First-principles data

YSeF [P4/nmm], neutral F vacancy, 24-atom cell by HSE06 hybrid DFT -> calculated widest gap near the Fermi level 0.724 eV, calculated gap between filled and empty levels 0.364 eV, net spin moment of the cell 1 μB, largest spin moment on one atom 0.056 μB
AgBiSTe(100) slab [P4/nmm, #129], film 11.7 angstroms in thickness by MS1 (remark: doubtful: it includes the strain energy of another functional's geometry) -> surface energy 0.09 J/m²
In₄Ga₄P₃As₅ [Pm, #6], point defect Bi_As (site 3 of 5), site fraction 1/10 by MACE-MPA-0 (machine-learned potential) -> substitution energy 1.07 eV
Al₂MnWO₈ (aluminum manganese tungsten oxide) [Cmmm, #65], neutral point defect Mn_Al, 48 atoms per supercell by r2SCAN meta-GGA -> net spin moment of the cell 16 μB, largest spin moment on one atom 3.212 μB
BaHfSe₃ (barium hafnium selenide) [Cmcm, #63], (001) slab, film 5.2 angstroms in thickness by HISS -> calculated smallest direct gap 2.597 eV
Cs₂K₂HgSb₂ (cesium potassium mercury antimonide) [R3̄m, #166] by DFT (PBEsol) -> hole mass (harmonic mean over directions) 1.099 m_e, shear modulus (Hill average) 4.22 GPa, Young's modulus (Hill average) 11.32 GPa, elastic constant C11 18.61 GPa, elastic constant C12 6.61 GPa
La-Al compound LaAl₄ [Immm, #71] by r2SCAN meta-GGA -> density of states within about 0.4 eV of the Fermi level 0.459 states/eV per atom
Co-Pt-Ni compound CoPt₂Ni [P4/mmm, #123], (110) slab, film 5.7 angstroms in thickness by r2SCAN meta-GGA -> mean distance to the nearest neighbour 2.603 Å, distance between the film's outermost nuclei 3.786 Å, shortest distance between two atoms 2.573 Å
ScTaO₄ (scandium tantalum oxide) [P2/m, #10] by MACE-MPA-0+D3(BJ) (machine-learned potential) -> bulk modulus 84 GPa
Mg2LaPt2 [P2/m], In substituting for Mg, 1 in 12 by PET-OMAD-S (machine-learned potential) -> substitution energy 0.11 eV
Sr₂MnTeO₆(100) slab [I4/m, #87], film 5.6 angstroms in thickness by HSE06 hybrid DFT (remark: not the ground state) -> calculated band gap 2.29 eV
Pd-Pt-Cu compound PdPtCu₂ [P4/mmm, #123] by N12 (remark: doubtful: it includes the strain energy of another functional's geometry) -> energy of mixing from PdCu and PtCu in the Pm-3m structure -10.32 meV/atom
RhPoBr [C2/m, #12] by rVV10 -> shear modulus (Hill average) 17.81 GPa, Young's modulus (Hill average) 46.41 GPa, Poisson's ratio (Hill average) 0.303
In₃GaPAs₃(010) slab [Cm, #8], film 8.4 angstroms in thickness by r2SCAN meta-GGA -> calculated smallest direct gap 1.390 eV
Ti₂PBi [P6₃/mmc, #194], point defect S_P, site fraction 1/8 by r²SCAN+SOC (remark: doubtful: it includes the strain energy of another functional's geometry) -> substitution energy -0.47 eV
Ga6AlSb7 [Imm2], In substituting for Ga (site 2 of 3), 1 in 12 by DFT-LDA (remark: doubtful: it includes the strain energy of another functional's geometry) -> substitution energy 0.16 eV
La₂O (lanthanum oxide) [P4/mmm, #123], (110) slab, film 12.8 angstroms in thickness by BEEF-vdW -> work function 2.69 eV
Zr2NiSi3 [Fmmm], Ti substituting for Zr (next to 2 Ni and 10 Si), 1 in 8 by HSE12s+SOC -> density of states within about 0.4 eV of the Fermi level 0.225 states/eV per atom
CrPdAs [P-62m] by HSE06 hybrid DFT -> density of states within about 0.4 eV of the Fermi level 0.173 states/eV per atom, spin polarisation near the Fermi level 13.64 %, largest spin moment on one atom 3.417 μB
Y3RhPd2InSn2 [Amm2] by HSE06 hybrid DFT -> calculated band gap 0.00 eV
Pt₂Pd₄GeSi₂ [P1, #1], neutral point defect Ge_Si (site 2 of 2), 27 atoms per supercell by r2SCAN meta-GGA -> density of states within about 0.4 eV of the Fermi level 0.208 states/eV per atom
Cu₂AgInTiSe₄ [P4̄2m, #111] by WC (remark: doubtful: it includes the strain energy of another functional's geometry) -> energy of mixing from Ag3InTiSe4 and Cu3InTiSe4 in the P-43m structure -21.63 meV/atom
BaSrZn₂SiSn(112̄0) slab [P3m1, #156], film 8.9 angstroms in thickness by DFT (PBEsol) -> electron affinity 3.10 eV
RbLi2SbBr6 [R-3], (11-20) surface, 10.3 Å film by HSE06 hybrid DFT (remark: doubtful: it includes the strain energy of another functional's geometry) -> surface energy 0.12 J/m²